{"compound": "Sn4Ge3Si3", "space_group": "Imm2", "method": "GFN1-xTB (tight binding)", "V/N [Å^3/atom]": 27}
{"compound": "Li2HgBr4", "space_group": "Aem2", "method": "PET-OMAD-S (machine-learned potential)", "total energy with respect to the I-42m-ordered phase [meV per atom]": 14.86}
{"compound": "Zr6FeNi", "space_group": "I4/mmm", "method": "r2SCAN", "V/N [Å^3/atom]": 20}
{"compound": "hexagonal PbS", "space_group": "P63mc, #186", "system": "(0001) biaxial strain, ε = -1%", "method": "HSE06", "calculated VBM–CBM gap [eV]": 0.9, "observed": "PbS (phase not stated): band gap = 0.4 eV (298 K, depends on assumed effective masses, p-n junction measurements)"}